Calculated properties

| Formula | Space group | Case | Functional | Remark | Bader charge of the B atom (defect charge +3) [e] |
|---|---|---|---|---|---|
| Al8SbAs7 | F-43m, cubic | B at an interstitial site, atomically ordered alloy | DFT (r2SCAN) | this charge state isn't settled | -2.51 |